Simulation summary

When Ca-site Mn in Ca2FN [Fd-3m, #227] is calculated with r2SCAN with HSE06 band edges, the number of unpaired spins in charge state +3 is 0.00, the number of unpaired spins in charge state +2 is 3, the number of unpaired spins in charge state -1 is 4, the number of unpaired spins in charge state -2 is 5 and the number of unpaired spins in charge state -3 is 4. When Ti-site Al in TiSn3O8 (titanium tin oxide) [Immm, #71] is calculated with r2SCAN with HSE06 band edges (remark: further charges may be stable), the number of unpaired spins in charge state 0 is 1 and the number of unpaired spins in charge state -1 is 0.00.